Simulation summary

According to SevenNet-0 (machine-learned potential), HfGeN2O (I4mm) has a lowest optical phonon frequency at Γ (imaginary shown as negative) of 152.7 cm^-1.
At the rVV10 level, orthorhombic silicon monotelluride (SiTe) (Cmc21, #36) shows a volume of 29.3 Å3/atom.
According to GGA-PBEsol, Mg2Sb2O7 (C2/m) has a bulk modulus of 90 GPa.
According to r²SCAN, orthorhombic WV (Cmmm, #65) (with the lattice vectors of TaW) has a λ_e-ph of 0.664 and an electron mean free path at 300 K of 4.366 nm.
According to r²SCAN, trigonal Zn2Sn4S3Se3 (P3m1, #156) has an E_form of -0.47 eV/atom.
According to HSE, triclinic CuSc3O6 (P-1, #2) has a theoretical minimum vertical band gap of 2.403 eV.
According to DD-r²SCANH, tetragonal scheelite bismuth vanadate has a theoretical bandgap energy of 3.52 eV.
At the r²SCAN level, AlB2-type yttrium diboride shows a near-Fermi-level density of states (DOS, window half-width ≈ 0.4 eV) of 0.296 states/eV per atom, an isotropically averaged Drude plasma energy of 5.219 eV, an in-plane Drude plasma frequency of 5.407 eV, an ω_p ∥ c of 4.821 eV, an orientation-averaged ρλ product of 12.19 10⁻¹⁶ Ω m² and a basal-plane resistivity scaling figure of merit (ρ_0λ) of 11.16 10⁻¹⁶ Ω m².
At the GGA-PBEsol level, tetragonal gallium arsenate (GaAsO4) (I-4, #82) shows a bulk modulus of 24 GPa.
According to HSE, tetragonal AlMnV (I4mm, #107) has a theoretical bandgap energy of 0.00 eV.
At the HSE level, tetragonal FeCrTa2 (P4/mmm, #123) (remark: doubtful; without LO-TO splitting) shows a highest Γ-point phonon frequency of 279 cm^-1.
According to GGA-PBEsol, rhombohedral Mg2SeTe (R-3m, #166) (+1% axial strain along [1-100] at fixed cross-section) (remark: without LO-TO splitting) has a highest Γ-point phonon frequency of 299 cm^-1.
According to GGA-PBEsol, triclinic Hg2Mg4Te3S3 (P1, #1) has a maximum zone-centre vibrational frequency of the computational cell of 350.5 cm^-1 and an energy relative to the composition-weighted average of Mg2HgTe3 and Mg2HgS3 in their Cc forms of 43.39 meV per atom.
According to r²SCAN, ferroelectric lithium niobate (under biaxial strain of +1% in the (0001) plane, other dimensions fixed) has an E(ε) − E(0) of 1.720 meV per atom and a mean in-plane stress σ_∥ (positive = tensile) of 2.525 GPa.
According to HSE, tetragonal Nb2V (I4/mmm, #139) (with the lattice vectors of VW2) has a near-Fermi-level density of states (DOS, window half-width ≈ 0.2 eV) of 1.179 states/eV per atom and a Fermi-surface average of v_F of 5.020 10⁵ m/s.
According to LC-ωPBE, tetragonal Y2GeMoO8 (I-4, #82) (remark: doubtful: the cell is unstable against strain in DFT) has an elastic stiffness c11 of 265.0 GPa, an elastic stiffness c12 of 145.5 GPa, an elastic stiffness c13 of 91.76 GPa, an elastic stiffness c33 of 241.2 GPa and an elastic stiffness c44 of 35.29 GPa.